DFT results

* 2H-SiC, +2% biaxial strain parallel to (0001): PBE static permittivity 10.8 [experiment: unstrained SiC (phase not stated): static permittivity 9.6 (table mostly at 300 K)]
* AgLiCl2 (R-3m), -0.5% uniaxial strain along [0001]: PBEsol lowest optical phonon at the zone centre (negative if imaginary) 86.22 cm⁻¹
* orthorhombic ordered W₀.₅Mo₀.₅ (Cmme), P = 6 GPa: vdW-DF-cx (remark: without LO-TO splitting) top optical phonon 269 cm⁻¹
* rhombohedral Sn₂Pb₃CGe₄ (R3m): PET-MAD-S 1.6 (machine-learned potential) elastic constant C44 20.94 GPa, Poisson's ratio (Hill average) 0.312, longitudinal speed of sound in a polycrystal 3.500 km/s, transverse speed of sound in a polycrystal 1.831 km/s, elastic Debye temperature 200.3 K